Simulation summary

- NbS2 (P6_3/mmc), -3% axial strain along [11-20] at fixed cross-section: GFN1-xTB (tight binding) (remark: doubtful: it relaxed to a cell whose proportions differ from the given one's by over 8%) computed band gap 0.0 eV; vs measured: unstrained NbS2 (phase not stated): band gap = 0 eV (a metal, no gap)